Simulation summary

formula & case & functional & remark & quadrupole coupling C_Q of ¹¹⁵In [MHz] \\
\hline
reduced-density amorphous InGaZnO$_{4}$ (ρ = 4.75 g cm⁻³) & In atom (bonded to 6 O at 2.09 to 2.35 Å), undefected host, quenched structure no. 8 & r²SCAN with semicore states & such values missed their lab check, which had only other elements; a learned potential made the glass & -134 \\
a-In–Ga–Zn–O with cation ratio In:Ga:Zn = 4:1:1 & In atom (bonded to 5 O; 2.56 Å from the defect) at interstitial H (charge -1; as a hydroxyl; nearest metals Ga at 2.3 Å, In at 2.4 Å, In at 2.6 Å, Zn at 2.7 Å and In at 2.7 Å) & LAK on r²SCAN geometries & such values missed their lab check, which had only other elements; a learned potential made the glass; metals trap two of the electrons, and in HSE06 such forms are almost never as stable as charge +1 & -309 \\
a-In–Ga–Zn–O with cation ratio In:Ga:Zn = 10:1:1 & In atom (bonded to 6 O; 2.75 Å from the defect) at interstitial H (charge -1; as a hydroxyl; nearest metals Ga at 2.4 Å, In at 2.4 Å, Zn at 2.6 Å, In at 2.8 Å and In at 3.1 Å) & LAK on r²SCAN geometries & such values missed their lab check, which had only other elements; a learned potential made the glass; metals trap two of the electrons, and in HSE06 such forms are almost never as stable as charge +1; includes a lasting rearrangement of the glass & 248 \\